DFT results

[hybrid DFT (HSE06)] MgCaGe (Pnma, No. 62), magnesium vacancy: transition level ε(0/-) measured from the VBM = 0.00 eV, transition level ε(0/-) measured down from the CBM = 0.29 eV, transition level ε(-/2-) measured from the VBM = 0.02 eV, transition level ε(-/2-) measured down from the CBM = 0.27 eV
[r2SCAN+rVV10] C14H10HgN6S2 (C2/c), (20-1) surface, ending in H (out of CH2) over H (out of CH), half a plane of C, half a plane of C, HN, half a plane of C, half a plane of C, CHNS, C (out of CH), CH (out of CH2), 2 N, CH2, CH, H (out of CHNS) and 2 C, from the bulk band edges: E_vac − E_CBM = 4.2 eV
[DFT (r2SCAN)] Al2O3, V_Al-mediated La_Al diffusion, corundum, q=-3 (remark: The lowest form has the vacancy as far from the guest as the definition allows, so they may repel, and be kept together only by the definition; this method missed its lab check): ΔEm for three-dimensional migration = 2.70 eV
[DD-RSH-CAM] ZrO2 (P42/nmc), W on Zr's site: photoluminescence linewidth at 300 K for recombination of a valence-band hole with the defect in charge state +1 = 0.76 eV
[r2SCAN with HSE06 band edges] ordered Mg0.125Zn0.875Se (F-43m, No. 216), substitutional lanthanum on the magnesium site: transition level ε(+/0) measured from the VBM = 2.47 eV, transition level ε(+/0) measured down from the CBM = 0.02 eV
[hybrid DFT (HSE06)] SrSiO3 (Pm-3m, No. 221), substitutional phosphorus on the silicon site: transition level ε(+/-) measured from the VBM = 3.63 eV, transition level ε(+/-) measured down from the CBM = 1.09 eV
[hybrid DFT (HSE06)] ZnGaInO4 (P2/m, No. 10), substitutional fluorine on the oxygen site adjacent to substitutional tungsten on the indium site, an ordered alloy: binding energy Eb (energy released on pairing) for EF at the CBM = -0.37 eV, binding energy Eb (energy released on pairing) for neutral defects = -0.37 eV
[DFT (r2SCAN)] TiGe2O6 (C2/c, No. 15), (100) face, O termination above Ti, from the bulk band edges: E_vac − E_CBM = 4.7 eV
[r2SCAN+U+rVV10] VPuBr6 (C2/m, No. 12): total magnetic moment per atom = 0.9 μB per atom
[r2SCAN with HSE06 band edges] Zn2NaRbP2 (P-3m1, No. 164), substitutional aluminum on the zinc site, in the growth that favours it most: formation energy in the +1 charge state with the Fermi level at the valence band maximum = -0.18 eV
[r2SCAN+rVV10 with HSE06 band edges] AgMg2AlTe4 (I-42m), Si on Al's site, in the growth that favours it most: formation energy in the +1 charge state with the Fermi level at the valence band maximum = -0.45 eV, formation energy in the 0 charge state with the Fermi level at the valence band maximum = 1.23 eV, formation energy in the -1 charge state with the Fermi level at the valence band maximum = 3.09 eV, formation energy in the -2 charge state with the Fermi level at the valence band maximum = 6.29 eV
[r2SCAN with HSE06 band edges] cubic double perovskite WMgBa2O6, substitutional nitrogen on the oxygen site: transition level ε(3+/2+) measured from the VBM = 0.34 eV, transition level ε(3+/2+) measured down from the CBM = 3.98 eV, transition level ε(2+/+) measured from the VBM = 1.08 eV, transition level ε(2+/+) measured down from the CBM = 3.23 eV, transition level ε(+/0) measured from the VBM = 1.46 eV, transition level ε(+/0) measured down from the CBM = 2.86 eV
[DFT (r2SCAN)] CdCuAgSiS4 (I-4, No. 82), (103) face, S termination above Si, from the bulk band edges: E_vac − E_CBM = 4.4 eV
[r2SCAN with HSE06 band edges] alpha-Si3N4, substitutional potassium on the silicon site, site 6c at 0.08 0.51 0, in the growth that favours it most (remark: further charges may be stable): midgap formation energy = 5.95 eV
[r2SCAN with HSE06 band edges] titanite-type CaGe2O5 (C2/c), Ca on Ge's site, site 4a at 0 0 0: photoluminescence linewidth at 300 K for recombination of a conduction-band electron with the defect in charge state -1 = 0.68 eV
[r2SCAN with HSE06 band edges] SnMg2GeP4 (I-4, No. 82), magnesium antisite on the tin site: transition level ε(-/2-) measured from the VBM = 0.74 eV, transition level ε(-/2-) measured down from the CBM = 1.54 eV
[DFT (r2SCAN)] Pt4Ti2HfSb4 (I-42m, No. 121), (110) face, HfPt2Sb2 termination above Pt, from the bulk band edges: E_vac − E_VBM = 4.8 eV
[DFT (r2SCAN)] PdZnF5 (C2/c, No. 15), (11-1) face, Zn termination above 2 F: local magnetic moment of the topmost Pd atoms = 0.00 μ_B
[r2SCAN+rVV10] Ba4GeAsP3 (P-43n), random alloy: mean atomic volume = 32 Å³ per atom
[r2SCAN with HSE06 band edges] TiScSbO6 (P-31c, No. 163), substitutional magnesium on the scandium site: photoluminescence linewidth at 300 K for recombination of a conduction-band electron with the defect in charge state 0 = 0.71 eV
[r2SCAN+rVV10] Al2Mg2Se4S (P-3m1, No. 164): layer thickness z_max − z_min from atomic coordinates = 12.55 Å, relaxation strain of the exfoliated layer = 0.0 %, stacking period per layer in the parent crystal = 15.91 Å, shortest interlayer contact = 4.02 Å
[r2SCAN+rVV10] C7H7KO6S (P-1, No. 2), (100) face, H2O2 termination above 2 H: half the trace of the surface stress tensor (tensile positive) = 0.0 N/m
[r2SCAN+rVV10 with HSE06 band edges] Cd5SeS4 (R3m), Tb on Cd's site, site 3a at 0 0 0.8 (remark: 4f levels left out): transition level ε(+/0) measured from the VBM = 1.69 eV, transition level ε(+/0) measured down from the CBM = 0.02 eV
[r2SCAN with HSE06 band edges] Sn3Zn3Cu6Se4S8 (Cm, No. 8), substitutional antimony on the tin site, site 2a at 0.0 0 0.51: ZPL position for hole capture by a center of charge 0 = 0.53 eV, Franck–Condon relaxation energy on hole trapping by the 0 charge state = 0.11 eV, mean energy of the phonons coupled to hole capture by a centre of charge 0 = 24 meV, S (Huang–Rhys, lower bound) for h⁺ capture at q = 0 = 4.7, classical hole capture barrier (q = 0) = 0.37 eV, emission peak energy for radiative hole capture in charge state 0 = 0.41 eV